Task: estimate the DFT-r2SCAN result for cubic Nb12AlGe2Sb (#202).
Answer: E_f -0.3 eV per atom